Calculated properties

At the r2SCAN level, NaYGeO$_4$ [No. 62] shows a compression modulus of 96 GPa.
According to r2SCAN+rVV10, LaTeCl(101) surface [No. 62] has an E$_{surf}$ of 0.69 J/m².
At the PBEsol level, Rb$_3$In$_2$Sb$_2$ [No. 71] shows a mass per unit volume of 4.29 g cm⁻³, an E$_{hull}$ (compound itself excluded from the hull) of 28 meV atom⁻¹ and a DOS at the Fermi level of 0.32 per eV per atom.
According to r2SCAN, LaNi$_5$H$_7$ [No. 36] has a ΔH$_f$ of -0.25 eV/atom.
At the r2SCAN+rVV10 level, P$_2$TeSe$_2$(20$\bar{1}$) surface [No. 12] shows an E$_{surf}$ of 0.28 J/m².
At the r2SCAN+U level, In$_3$CrO$_6$ [No. 206] shows a mass per unit volume of 6.66 g cm⁻³ and an E$_{hull}$ (compound itself excluded from the hull) of 31 meV atom⁻¹.
According to the bands' velocities (r2SCAN, with PBEsol's spin-orbit correction), Sc$_6$OsSb$_2$ [No. 189] has a r2SCAN plasma frequency of 1.98 eV.
According to r2SCAN, Ti$_4$CN [No. 74] has a shear modulus of elasticity of 58 GPa and a Young's modulus of 154 GPa.